Calculated properties

formula  symmetry  system  functional  result
intermetallic Mg₄NiRh  Cmmm, No. 65  -1% biaxial strain in the (010) plane  HSE06 hybrid DFT  lowest ω_opt(Γ) (< 0 if imaginary) 144.1 cm⁻¹
ordered Ga₀.₆Al₀.₄As  I-4m2, No. 119  -  r2SCAN meta-GGA  lowest ω_opt(Γ) (< 0 if imaginary) 63.74 cm⁻¹; κl,avg (300 K) 34.40 W/m-K; κL perpendicular to c at 300 K 39.65 W/m-K; directionally averaged lattice thermal conductivity at 300 K without isotope scattering 35.02 W/m-K
Al₂SnTe (aluminum tin telluride)  I-42d, No. 122  -  PET-OMAD-S (machine-learned potential)  lowest ω_opt(Γ) (< 0 if imaginary) 53.21 cm⁻¹
RbBaF₃ (rubidium barium fluoride)  R3c, No. 161  -  DFT (PBEsol)  lowest ω_opt(Γ) (< 0 if imaginary) 74.07 cm⁻¹; one-third of the trace of the high-frequency dielectric tensor 2.150; long-wavelength index of refraction (isotropic average) 1.466; birefringence n∥ − n⊥ relative to the optic axis -0.006
TlPF₄  C2, No. 5  -  DFT (PBEsol)  lowest ω_opt(Γ) (< 0 if imaginary) 38.31 cm⁻¹; one-third of the trace of the high-frequency dielectric tensor 2.649; long-wavelength index of refraction (isotropic average) 1.628
NSe₂O  P-1, No. 2  at 1 GPa  rVV10  lowest ω_opt(Γ) (< 0 if imaginary) 42.60 cm⁻¹
ordered ZnS₀.₂₅Se₀.₂₅Te₀.₅  Cm, No. 8  -1.5% uniaxial strain along [010]  HSE06 hybrid DFT  lowest ω_opt(Γ) (< 0 if imaginary) 50.64 cm⁻¹
HfS  I41md  on the lattice of TiS  DFT (PBEsol)  lowest ω_opt(Γ) (< 0 if imaginary) 154.1 cm⁻¹
intermetallic Ni₃In  Pm-3m, No. 221  +2% uniaxial strain along [110]  r2SCAN meta-GGA  lowest ω_opt(Γ) (< 0 if imaginary) 129.1 cm⁻¹
YNbO₄ (yttrium niobium oxide)  F-43m, No. 216  -  r2SCAN meta-GGA  lowest ω_opt(Γ) (< 0 if imaginary) 47.36 cm⁻¹; one-third of the trace of the high-frequency dielectric tensor 2.224; long-wavelength index of refraction (isotropic average) 1.492; birefringence n∥ − n⊥ relative to the optic axis 0.000
WAgGa2  P4/mmm  -  DFT (PBEsol)  lowest ω_opt(Γ) (< 0 if imaginary) 14.85 cm⁻¹
KAlGeO₄  I-4, No. 82  -  HSE06 hybrid DFT  lowest ω_opt(Γ) (< 0 if imaginary) 104.3 cm⁻¹
anti-Ruddlesden-Popper Sr₄Sb₂O  I4/mmm, No. 139  -  DFT (PBEsol)  lowest ω_opt(Γ) (< 0 if imaginary) -42.75 cm⁻¹
W₄C₃ (tungsten carbide)  I4/mmm, No. 139  -  MACE-MPA-0 (machine-learned potential)  lowest ω_opt(Γ) (< 0 if imaginary) 74.51 cm⁻¹
In₄Ga₃P₃As₄  R3m, No. 160  +1.5% uniaxial strain along [0001]  r2SCAN meta-GGA  lowest ω_opt(Γ) (< 0 if imaginary) 30.77 cm⁻¹
ordered Ge₀.₂₅Si₀.₇₅  Pmmn, No. 59  -  GFN1-xTB (tight binding)  lowest ω_opt(Γ) (< 0 if imaginary) 82.26 cm⁻¹